Simulation summary

## Ni8ZnSi2 in C2/m, (20-1) surface, no spin
DFT (r2SCAN) results
workfunction: 4.58 eV

## FeCo₂(21-30) surface in P-3m1
DFT (r2SCAN) results
workfunction: 4.57 eV

## MnFe5Al6 in Cmmm, (132) surface
DFT (r2SCAN) results
workfunction: 4.70 eV

## Zr2NiAl3 in R-3m, (11-20) surface
r2SCAN+rVV10 results
workfunction: 4.23 eV

## Pd7Au4Cd in P-1, (120) surface
RPBE results
workfunction: 4.94 eV

## Co3Pd5 in P4/mmm, (102) surface
RPBE results
workfunction: 4.53 eV

## CaPt₃P(101) surface in P4/nmm
DFT (r2SCAN) results
workfunction: 4.39 eV

## CaHgCd₂(001) surface in Cmcm
DFT (r2SCAN) results
workfunction: 3.74 eV

## MgAuIn in F-43m, (210) surface
r2SCAN+rVV10 results
workfunction: 4.10 eV

## Co₂Ni₃(001) surface in I4/mmm
DFT (r2SCAN) results
workfunction: 4.56 eV

## ZnZr6N4 in Cmcm, (130) surface
DFT (r2SCAN) results
workfunction: 3.19 eV

## CrB-type HfAl in Cmcm, (010) surface
DFT (r2SCAN) results
workfunction: 4.67 eV

## ZrMoSi(112) surface in Pnma
DFT (LDA) results
workfunction: 4.38 eV

## SrAu₁₀Zn₂(021) surface in Fmmm
DFT (r2SCAN) results
workfunction: 4.44 eV

## CoTi₄S₈(31-2) surface in C2/m
DFT (r2SCAN) results
workfunction: 5.20 eV

## Sc₃TaN₄(201) surface in Cmmm
r2SCAN+rVV10 results
workfunction: 2.18 eV

## LaRu3B2 in P6/mmm, (21-31) surface
DFT (r2SCAN) results
workfunction: 3.46 eV

## Ni₅Si₂(112) surface in P4/mmm, no spin
DFT (r2SCAN) results
workfunction: 5.03 eV

## Pd₄Se(001) surface in P-42₁c
DFT (r2SCAN) results
workfunction: 4.94 eV

## Zr₂TcCo(110) surface in Fm-3m
DFT (r2SCAN) results
workfunction: 4.25 eV

## FePdSb₆(100) surface in Pn-3, no spin
DFT (r2SCAN) results
workfunction: 4.57 eV

## CuAgAu2 in P4/mmm, (102) surface
DFT (LDA) results
workfunction: 5.29 eV

## Ti₈O₉(10-1) surface in C2/m
DFT (r2SCAN) results
workfunction: 2.09 eV

## AuCu3-type LuPt₃(110) surface
DFT (r2SCAN) results
workfunction: 4.41 eV

## SrRh₃Zn₂(21-30) surface in P6/mmm
r2SCAN+rVV10 results
workfunction: 3.55 eV

## Sc3InS in Pnma, (011) surface
r2SCAN+rVV10 results
workfunction: 2.97 eV

## CaNi₂As₂(105) surface in I4/mmm, no spin
r2SCAN+rVV10 results
workfunction: 3.55 eV

## hexagonal Mn₅Si₃(10-12) surface in P6₃/mcm
DFT (r2SCAN) results
workfunction: 4.38 eV

## FePt5 in Cmmm, (010) surface
DFT (r2SCAN) results
workfunction: 5.36 eV

## Hf₃Co(001) surface in Cmcm, no spin
DFT-PBEsol results
workfunction: 3.12 eV

## ErNb₂Fe₉(11-26) surface in R-3m
DFT (r2SCAN) results
workfunction: 4.06 eV

## Hf₂In(211) surface in I4/mcm
r2SCAN+rVV10 results
workfunction: 4.28 eV